Calculated properties

Q: What does r2SCAN on HSE06 geometries give for Be on Ga's site next to Ca on Ga's site in wurtzite GaN (space group P63mc) (charge -1, spin 1/2, about C1 symmetry)?
A: The total spin population on the Be atoms is -0.01 electrons, the total spin population on the Ca atoms is 0.04 electrons, the total spin population on the Ga atoms is -0.01 electrons and the total spin population on the N atoms is 0.97 electrons.

Task: estimate the HSE06 ΔSCF on r2SCAN geometries result for a Si–Zr defect pair (SiAl–ZrAl) in α-aluminum(III) oxide (space group R-3c, No. 167) (charge 0, atom: Si with 3 O at 1.72 Å, part of the defect) (remark: such values missed their lab check; the frozen core may make Si's shifts 10 to 20% too large).
Answer: Si 2p core-level shift with respect to Si_Al in the +1 charge state -2.96 eV

Q: What does r2SCAN+rVV10 give for a regular Sn-Al bond with added F near the interface of amorphous Al2O3 on SnO(001) (at a depth of 0.7 Å in the SnO from interface 1) (remark: one site in one model; the passivant doesn't stay bonded at the defect; not checked against measurements)?
A: The energy gained by binding F, relative to interstitial F 5.5 Å into SnO, for E_F at the SnO valence-band edge is 1.13 eV, the E_b (positive = bound) vs. F_i at 5.5 Å depth in SnO, E_F = (E_V + E_C)/2 of SnO is 1.13 eV and the dissociation energy to interstitial F 5.5 Å inside the SnO, Fermi level at the bottom of the SnO conduction band is 1.13 eV.

Q: What does LAK ΔSCF on r2SCAN geometries give for the O atom (of those within 4 Å) whose 1s level changes most at interstitial H (charge -1) in amorphous indium gallium zinc oxide with an atomic ratio of In:Ga:Zn = 1:3:6 (remark: not checked against measurements; a learned potential made the glass; some sites include a lasting rearrangement of the glass; most sites probably have a lower form)?
A: The dispersion (1 s.d.) of oxygen 1s core-level shifts among 32 sites is 0.47 eV.

Task: estimate the transition-state theory on RPBE//r2SCAN+rVV10 result for the ligand transfer F* + BCl3 → Cl* + BFCl2, which hands Cl to a top Zr atom (originally bonded to 5 F and 3 O; already with 1 Cl in place of as many F) on fluorinated (-111) surface of monoclinic ZrO2 with 18.0 F atoms per nm² (1.33 nm² supercell) (remark: r2SCAN+rVV10 missed its lab check on barriers; a lower path may exist; a surface atom is also pulled from its site; the starting surface has a lower form; the surface is metastable, as it has a lower form).
Answer: common logarithm of the reaction frequency per free site in s⁻¹ at 150 °C, gas supplied at 1 Torr -8.8, common logarithm of the reaction frequency per free site in s⁻¹ at 250 °C, gas supplied at 1 Torr -7.0 and common logarithm of the reaction frequency per free site in s⁻¹ at 350 °C, gas supplied at 1 Torr -5.7

Q: What does PBEsol give for the band of the Ru-C stretch of CH bonded to two C and Ru (one mode per cell) at the reacting site before the step O-Ru(C5H5)* + H2O → O-Ru(OH)* + CpH (earlier: RuCp2 binds at O-H and loses Cp as CpH) on α-cristobalite SiO2(101) surface with 4.9 single silanol groups per nm² (1.6 nm² surface cell) (remark: not checked against measurements; less sure, as it couples to atoms that were held)?
A: The IR band intensity per simulation cell (electric field along the surface normal) is 0.5 km/mol.

Q: What does PBEsol ΔSCF on r2SCAN+rVV10 geometries give for a Hf atom (bonded to 4 N) of intact adsorbed Hf(NEtMe)4 on clean NiSi(010) surface (indexed in Pnma with b as the shortest axis) (adsorbed at an areal density of 0.44/nm²) (remark: not checked against measurements; the thin slab distorts; the surface is metastable, as it has a lower form; less sure for a transition metal in a compound)?
A: The core-level Hf 4f7/2 binding-energy shift (relative to Hf bonded to 4 N in gaseous Hf(NEtMe)4, after adding the adsorbate-free surface's work function) is 0.98 eV.

Q: What does HSE06 give for a Sc monovacancy (VSc) in bixbyite scandium sesquioxide (6-fold O-coordinated Sc site, mean distance 2.12 Å, total magnetic moment 1 μB for q = -2 and 0 μB for q = -3) (remark: one charge is never the lowest (negative U))?
A: The mass-weighted structural difference ΔQ = (Σ m_i ΔR_i²)^½ between charge states -2 and -3 is 1.91 amu^½ Å and the ΔR_max between charge states -2 and -3 is 0.16 angstrom.

Task: estimate the HISS result for interstitial Si near the interface of HfO2/SiO2 on Si(001) (1.7 Å into the amorphous SiO2 from interface 2, the first interface of SiO2 with HfO2, bonded to 2 O at charge +2, bonded to 3 O + 1 Si at charge 0) (remark: one site in one model; includes a wider rearrangement of the stack; the defect moves or rebonds away from this site; not converged with the cell's size; the same calculation in HSE06 missed its lab check).
Answer: effective correlation energy U_eff at charge state +1 0.60 eV

Q: What does RPBE//rev-vdW-DF2 give for the dissociation of adsorbed SiH4 into adsorbed SiH3 and H on Cl-covered, Si-terminated tetragonal WSi2(112) (8.0 Cl nm⁻²) (supercell area of 1.24 nm²) (remark: the surface itself rearranges; the layer rearranges into a lower form than its reference; the layer has a lower arrangement that the search missed; counts from the reactant's rearranged layer; may include a further rebuilding of the surface; the reactant is unbound in this method, so this means little)?
A: The activation energy from the adsorbed reactant is 2.19 eV.

Q: What does harmonic transition-state theory on RPBE//rev-vdW-DF2 give for the reaction Si2H6* → 2 SiH3* on Si-terminated tetragonal MoSi2(112) precovered with 1.8 C6H6 per nm² (supercell area of 1.65 nm²) (remark: the reactant is unbound in this method, so this means little)?
A: The log10 of the forward rate coefficient in s⁻¹ at 200 °C is -1.4, the log10 of the forward rate coefficient in s⁻¹ at 300 °C is 0.9 and the log10 of the forward rate coefficient in s⁻¹ at 400 °C is 2.4.

Task: estimate the r2SCAN-D4/SMD//B3LYP-D4 result for aqueous H3PO4 attack breaking the Si-O bond of Si(CF3)(OH)2-OSiH3 (cluster model of a low-k dielectric film or a silane monolayer) (3 additional explicit H₂O, etchant at 1 mol L⁻¹, associative reaction path) (remark: this method missed its lab check; in ωB97M-V/SMD it lies below a neighboring minimum, so is no barrier from that side).
Answer: G_rel of the 2nd TS (H transfer, 25 °C, reference: reactants at infinite separation) 28.1 kJ mol⁻¹

Q: What does r²SCAN give for a Pb substitutional on Al (PbAl) in ordered In0.5Al0.5P (space group P-4m2, No. 115)?
A: The closest lead–phosphorus distance, charge state -1 is 2.74 angstrom and the distance of the Pb atom from the lattice site, charge -1 is 0.24 angstrom.

Task: estimate the RPBE on r2SCAN+rVV10 geometries result for the TiN/o-ZrO2/TiN stack in short circuit ((001)-oriented Pca2_1 film, Ti-terminated (111) electrodes) (8 cation planes thick, rock-salt TiN strained to fit the film, abrupt single-domain model, polarization counted from cubic fluorite, with 1/2 O removed and 1/2 N added for each outermost cation at its top interface, at the top electrode) (remark: the same calculation in r2SCAN+rVV10 missed its lab check; a band edge is near the Fermi level in r2SCAN+rVV10, so carriers may spill into the film; electrons in the film probably pin an interface's barrier; includes any change in the interface's bonding).
Answer: Φ_n(P away from electrode) − Φ_n(P toward electrode) 0.69 eV

Q: What does rev-vdW-DF2 give for solid Sc(C8H13O3)3 (C8H13O3 has SMILES CC([O-])=CC(=O)OC(C)(C)C) (molecular solid in P21/c, primitive cell of 4 formula units, assumed to pack like the corresponding iron compound)?
A: The density is 1.279 g/cc and the lattice parameter (unique axis) is 16.088 angstrom.

Task: estimate the HSE06 on r2SCAN geometries (VASP) result for substitutional Ga on the Al site at the (111) intrinsic stacking fault in aluminium nitride (space group F-43m, No. 216) (defect charge of 0) (remark: not checked against measurements).
Answer: segregation energy at the site closest to the fault plane (negative = bound) 0.063 eV and E_seg at the most stable site near the fault, negative for binding 0.002 eV